Computed values

compound, system, method, remark, initial-state O 1s binding-energy shift (relative to its element's mean in the defect-free film) [eV], initial-state O 1s binding-energy shift (relative to the same atom without the defect) [eV]
amorphous In-Ga-O with In:Ga = 1:2, "O atom (bonded to 2 In and 2 Ga; 3.15 Å from the defect) at interstitial H (charge +1; as a hydroxyl; nearest metals Ga at 2.4 Å, Ga at 2.5 Å, In at 2.6 Å, In at 2.9 Å and In at 3.1 Å)", r2SCAN, "not checked against measurements; a learned potential made the glass; without the cell's charged background, about 0.2 eV higher per unit of positive charge; with the core hole its sign may differ", 0.57, 0.07